C guest atoms at the symmetric (11$\bar{2}$2)[1$\bar{1}$00] tilt boundary of hcp Ru, solute coverage 1.06 atoms/nm²; DFT-r2SCAN (remark: this method missed its lab check); most negative segregation energy among the sites, from the most stable site in bulk Ru (negative = attractive): -0.87 eV